Simulation summary

## monoclinic ZnSiAsP(110) slab (Cc, No. 9)
r²SCAN results
surface energy σ: 0.96 J/m²

## BiScO4 (P2/c), (101) surface
r2SCAN+rVV10 results
surface energy σ: 1.27 J/m²